Compound, Space group, System, expt., Functional, Remark, Result
orthorhombic Ag2ZnF5(010) slab, Cmcm, film 10.8 angstroms in thickness, -, SevenNet-0 (machine-learned potential), -, γ_surf 0.15 J/m²
orthorhombic MnFe3Co2(100) slab, Cmmm, film 7.9 angstroms in thickness, -, HSEsol, -, N(E) within ~0.2 eV of EF 0.217 states/eV per atom; spin polarization P close to the Fermi level 27.52 %; max. atomic spin moment ms 4.150 μB
alpha-RbN3, -, "Rb-site Na (Na_Rb), 1/8 substitution", -, hybrid DFT (HSE06), doubtful: it includes the strain energy of another functional's geometry, substitutional energy 0.64 eV
orthorhombic SeS, P212121, -, -, rVV10, -, calculated largest gap near EF 1.036 eV; calculated HOMO-LUMO energy gap ΔEHL 1.036 eV
monoclinic La2Ir2Ni, C2/m, "Ir-site Co (Co_Ir), 1/12 substitution", -, hybrid DFT (HSE06), -, N(E) within ~0.4 eV of EF 0.419 states/eV per atom
rhombohedral SrCa2Zn2Si2, R-3m, "neutral Ca interstitial (Ca_i), 28-site supercell", -, DFT (r2SCAN), -, N(E) within ~0.4 eV of EF 0.399 states/eV per atom
PdSn, P63/mmc, "(10-10) surface, 7.1 Å film", -, DFT (r2SCAN), -, N(E) within ~0.2 eV of EF 0.441 states/eV per atom
rhombohedral HfAuN, R-3m, -, -, DFT-PBEsol, -, bulk elastic modulus 151 GPa
rhombohedral Zr3Ti5N8, R-3m, "N-site C (C_N) (site 3 of 4), 4.17% C-doped", -, hybrid DFT (HSE06), "doubtful: the cells may differ in a second way, such as a distortion that only some of them made, so their differences needn't come from the stated change", N(E) within ~0.4 eV of EF 0.284 states/eV per atom
monoclinic ScIrO4(001) slab, P21/c, film 10.5 angstroms in thickness, -, hybrid DFT (HSE06), doubtful: it includes the strain energy of another functional's geometry, γ_surf 1.21 J/m²
α-ZrI2, P21/m, -, "band gap = 0.1 eV (α (β-MoTe2 type), approximate, electrical)", OFR2, -, calculated electronic band gap 0.28 eV
In3Ga5P8, Cm, -, -, DFT (r2SCAN), -, unit-cell edge length a 6.879 Å; lattice parameter b 3.972 Å; c lattice constant 26.18 Å
tetragonal Ba2Pt4Ga3Sn, P-4m2, -, -, DFT (r2SCAN), -, N(E) within ~0.4 eV of EF 0.460 states/eV per atom
rhombohedral Ta2CoAl3, R-3m, "neutral antisite Al on the Ta sublattice (Al_Ta), 24-site supercell", -, DFT-PBEsol, -, N(E) within ~0.4 eV of EF 0.663 states/eV per atom
orthorhombic Zr2Ir2SiGe, Pmn21, -, -, hybrid DFT (HSE06), -, aggregate shear-wave velocity VS 3.209 km/s; Debye temperature from elastic wave velocities 419.6 K
monoclinic MgCu3S2Te2, C2, -, -, SevenNet-0 (machine-learned potential), -, Debye temperature from elastic wave velocities 194.4 K
perovskite LaNiO3, R-3c, "Ni-site Cr (Cr_Ni), 1/8 substitution", -, r²SCAN+rVV10, -, N(E) within ~0.4 eV of EF 0.170 states/eV per atom; spin polarization P close to the Fermi level 93.35 %; total spin magnetic moment of the cell 10 μB; max. atomic spin moment ms 2.007 μB
monoclinic Ta2Nb9(001) slab, C2/m, film 6.2 angstroms in thickness, -, PET-OMat-S (machine-learned potential), -, γ_surf 2.42 J/m²
MnRh3Ga2, P-3m1, "(11-20) surface, 8.5 Å film", -, HSEsol, -, net magnetization 0.83 μB/atom
rhombohedral V2Ru3Fe3, R3m, "vanadium-site W (W_V) (14-fold site), 1/8 substitution", -, PET-OMat-S (machine-learned potential), -, substitutional energy 0.66 eV
monoclinic SrCuTaS4, P21/m, -, -, DFT (LDA), -, calculated largest gap near EF 1.909 eV; calculated HOMO-LUMO energy gap ΔEHL 1.909 eV
tetragonal InGaAsSb, P4mm, -, -, r²SCAN+SOC, -, volume per atom 26.0 Å^3/atom
hexagonal Zn7Al, P-6m2, "neutral Al vacancy defect (Vac_Al), zinc-rich, 48 atoms/cell", -, DFT (LDA), doubtful: it includes the strain energy of another functional's geometry, formation enthalpy 0.67 eV
monoclinic Ga4AlN3P2, C2, -, -, hybrid DFT (HSE06), doubtful: it includes the strain energy of another functional's geometry, formation enthalpy -0.48 eV/atom
tetragonal Mo4Rh5Zn(101) slab, P4/mmm, film 8.1 angstroms in thickness, -, HISS, -, work function Φ 4.22 eV
SrAuBiSe3, P21/m, "(110) surface, 10.8 Å film", -, DFT-PBEsol, -, calculated electronic band gap 0.59 eV
tetragonal Zr4PtGa, I422, "Zr-site Ta (Ta_Zr), 1/16 substitution", -, BEEF-vdW, -, N(E) within ~0.4 eV of EF 1.099 states/eV per atom
cubic Fr2WBr6(111) slab, Fm-3m, film 6.2 angstroms in thickness, -, BEEF-vdW, -, γ_surf 0.12 J/m²
Pd4Si, -, "(101) film, about 9 Å thick", -, DFT (r2SCAN), -, N(E) within ~0.2 eV of EF 0.402 states/eV per atom
rhombohedral Co3Ni2Cu2, R3m, "Co-site Ir (Ir_Co) (next to 9 Co and 3 Ni), 8.33% Ir-doped", -, EV93, -, N(E) within ~0.4 eV of EF 0.981 states/eV per atom; spin polarization P close to the Fermi level -60.06 %; total spin magnetic moment of the cell 23.99 μB; max. atomic spin moment ms 1.763 μB
tetragonal Ta8Au, I4/mmm, -, -, DFT (r2SCAN), -, N(E) within ~0.2 eV of EF 0.707 states/eV per atom
rhombohedral Sc4HfAl2(0001) slab, R-3m, film 14.5 angstroms in thickness, -, r²SCAN+SOC, -, γ_surf 1.29 J/m²